{"compound": "Se vacancy (V_Se) close to the interface between amorphous Al2O3 and the underlying monolayer WSe2", "system": "1.5 Å from interface 2 on the monolayer WSe2 side, 3-fold W-coordinated site", "method": "HSE06+D3(BJ)", "remark": "one site in one model; shallow levels aren't counted", "stable charge with the Fermi level at the VBM of monolayer WSe2 [e]": 0.00, "stable charge with the Fermi level at the CBM of monolayer WSe2 [e]": -2}